We ran DFT-r2SCAN on Ba$_{4}$Tm$_{6}$O$_{13}$ (No. 45) and found that its shear modulus μ is 55 GPa and its E is 141 GPa.
When LuGe2 (Cmcm) is calculated with the bands' velocities (r2SCAN, with PBEsol's spin-orbit correction), the r²SCAN intraband plasma frequency with spin-orbit coupling correction, if any is 5.72 eV.
We ran a fit to the RPA's screening (on r2SCAN's bands) on MgHgO$_{2}$ (No. 166) and found that its screening parameter μ is 1.34 Å⁻¹.
When BaTeS3 (Pnma) is calculated with r2SCAN+rVV10, the cell volume per atom is 28 A^3/atom.
When CaZrSi2O7 (C2) is calculated with DFT-r2SCAN, the theoretical minimum direct band gap is 5.40 eV.
We ran DFT-r2SCAN on ZrSiO4 (I41/amd) and found that its r2SCAN Boltzmann-transport lattice thermal conductivity κ$_{l}$ along the best-conducting direction at 600 K is 11.40 W m-1 K-1.
When Ge5Te6 (P-3m1) (temperature: 300, grain: 20) is calculated with Boltzmann equation in r2SCAN+rVV10 (remark: without scattering by electrons; metallic, and in good metals electrons carry most of the heat; the lattice part leaves out scattering by electrons, so may be too high), the Tr(κ$_{L}$)/3 at 300 K from DFT (r2SCAN) and the Boltzmann transport equation is 1.71 W m-1 K-1 and the r²SCAN+rVV10 κ$_{l}$,avg at T = 300 K and grain size d = 20 nm is 1.16 W m-1 K-1.
We ran r2SCAN with independent particles and HSE06's gap, at long wavelengths on BaAg6O4 (Pnna) and found that its long-wavelength birefringence in the independent-particle approximation is 0.021 and its index of refraction n(λ → ∞) at the independent-particle level is 2.40.
We ran r2SCAN+U on chromium(III) tetraphosphate (Cr$_{2}$P$_{4}$O$_{13}$) (No. 14) and found that its bulk modulus K is 70 GPa.
We ran DFT-PBEsol on Sc$_{4}$ZrN$_{4}$ (No. 87) and found that its bulk modulus K is 179 GPa.
We ran r2SCAN+rVV10 with the gap of HSE06, with independent particles on Li$_{2}$MgSiSe$_{4}$ (No. 121) and found that its k$_{film}$(193 nm) is 1.38 and its thin-film refractive index (n) at λ = 193 nm is 2.46.
When lanarkite (dilead oxide sulfate) is calculated with r2SCAN0, the theoretical minimum direct band gap is 5.54 eV, the volumetric mass density is 7.03 g/cc and the energy relative to competing phases is -14 meV/atom. Measurements on it find a density of 7.08 g/cm³ (lanarkite, X-ray density from cell).
We ran DFT-r2SCAN on Hf$_{2}$Ir$_{5}$Si$_{3}$ (No. 36) and found that its r2SCAN plasma frequency is 2.16 eV, its r2SCAN square-wire resistivity ρ (w = 8 nm, T = 300 K) is 108.6 uOhm cm, its r2SCAN electron-phonon resistivity at 77 K in the Ziman approximation is 19.25 uOhm cm, its electron transport lifetime τ$_{tr}$ at 300 K (Drude model, r2SCAN) is 10.0 fs, its temperature coefficient of the phonon-limited resistivity at 300 K is 0.357 % per K and its maximum-to-minimum directional resistivity ratio from the r²SCAN functional is 3.38.
We ran DFT-r2SCAN on YAl2Ge2 (P-3m1) and found that its Δω = ω(compressed) − ω$_{0}$ of the highest Raman-active mode at 1% linear compression is 13.9 cm^-1.
When Li$_{3}$Cr$_{2}$VO$_{6}$ (No. 12) (temperature: 300) is calculated with r2SCAN+U (remark: without scattering by spins), the lattice thermal conductivity along the most conductive direction at 300 K (BTE, r2SCAN+U) is 11.41 W m-1 K-1, the average κ$_{L}$ at 300 K without isotope scattering (r2SCAN+U, phonon BTE) is 9.37 W m-1 K-1, the lattice thermal conductivity along the a axis at 300 K from the Boltzmann transport equation with r2SCAN+U is 11.41 W m-1 K-1, the b-axis κ$_{L}$ at 300 K from the phonon BTE with r2SCAN+U is 10.75 W m-1 K-1 and the κ$_{L}$ along c at 300 K (r2SCAN+U, phonon BTE) is 6.37 W m-1 K-1.
We ran DFT-r2SCAN on LaCu2Si2 (I4/mmm) and found that its r2SCAN resistivity of a square wire of width 8 nm at 300 K, including any spin-orbit correction is 27.8 uOhm cm, its electron Drude lifetime τ$_{D}$ at T = 300 K from r2SCAN, with spin–orbit correction if any is 15.0 fs, its phonon-limited electrical resistivity at 77 K from the Ziman formula is 1.84 uOhm cm, its r²SCAN intraband plasma frequency with spin-orbit coupling correction, if any is 5.03 eV, its r2SCAN phonon-limited temperature coefficient of resistivity α at 300 K with any correction for spin-orbit coupling is 0.378 % per K and its maximum-to-minimum directional resistivity ratio from r2SCAN with any spin-orbit coupling correction is 1.08.
We ran DFT-r2SCAN on a Zr$_{3}$Al$_{3}$C$_{5}$(0001) slab (No. 194) and found that its surface energy is 1.8 J/m2.
When MgHgSe2 (Pmn21) (temperature: 300) is calculated with Boltzmann equation in the hybrid HSE06, the direction-averaged lattice thermal conductivity κ$_{lat}$ at 300 K from the HSE06 phonon BTE is 1.54 W m-1 K-1, the min. principal κ$_{L}$ (300 K, BTE, HSE06) is 1.02 W m-1 K-1, the max/min LTC anisotropy at 300 K (DFT-HSE06 + BTE) is 1.90, the HSE06 mean relative line width of the phonon modes at 300 K from the Peierls-Boltzmann equation is 3.64 % and the ratio of coherences' conductivity κ$_{C}$ to total lattice thermal conductivity at 300 K (Boltzmann equation, HSE06) is 5.85 %.
When Si$_{3}$As$_{2}$O$_{9}$ (No. 176) is calculated with DFT-r2SCAN, the volumetric mass density is 3.30 g/cc, the energy relative to competing phases is 33 meV/atom and the cohesive energy is 5.60 eV per atom.
When ZrFe$_{4}$P$_{2}$ (No. 136) is calculated with DFT-r2SCAN, the formation energy is -0.6 eV per atom.
When Sr2Sc2Sn2O (I4/mmm) is calculated with DFT-HSE06, the volumetric mass density is 4.88 g/cc and the energy relative to competing phases is -18 meV/atom.
We ran DFT-HSE06 on LaNb$_{3}$O$_{9}$ (No. 12) and found that its electronic contribution to the dielectric constant is 4.89, its min. optical phonon freq. (Γ point) is -67 cm^-1 and its max. Gamma-point phonon frequency (incl. LO/TO splitting) is 995 cm^-1.
When CuAuS (No. 63) is calculated with derived from AMSET without the carriers' screening of phonons (r2SCAN's bands fitted to HSE06's, with spin-orbit coupling), and from the phonons' Boltzmann equation (r2SCAN), the peak n-type ZT at 600 K with the lattice thermal conductivity scaled from 300 K is 0.496.
When TaZn$_{2}$Ga (No. 123) is calculated with DFT-r2SCAN, the cell volume per atom is 15 A^3/atom.